{"formula": "gas-phase reaction Si(NMe2)3(SMe) → Si(NMe2)3 + SMe", "xc": "ωB97M(2)//PBE0-D3(BJ)", "remark": "not checked against measurements", "bond dissociation enthalpy at 298 K [kJ/mol]": 382.7}
{"formula": "InGaZnO4 (amorphous, bare surface)", "case": "surface Zn atom (bonded to 3 O; 3.0 Å below the surface's top heavy atom)", "xc": "r2SCAN ΔSCF on r2SCAN+rVV10 geometries", "remark": "its lab check passed, but had no case like this; one small patch, and a learned potential made the glass", "core-level Zn 2p3/2 binding-energy shift (relative to the substrate's own line) [eV]": 0.32, "initial-state part of the Zn 2p3/2 shift (relative to the substrate's own line) [eV]": 0.18, "final-state (screening) part of the Zn 2p3/2 shift (relative to the substrate's own line) [eV]": 0.14}